Calculated properties

With DFT-PBEsol, we obtain for MgHg3Se3Te (space group P3m1) an E_form of -0.4 eV atom⁻¹.
Calculations on SrPtH2 (space group R-3m, no. 166) (at the lattice parameters of BaPtH2) with AM05 yield a computed band gap Eg of 1.5 eV.
With r2SCAN+SOC, we obtain for Pb4S2SeTe (space group P4mm, no. 99) a computed band gap Eg of 0.2 eV.
With PBEsol+DMFT, we obtain for FeCoB2 (space group Imm2, no. 44) a computed band gap Eg of 0.0 eV.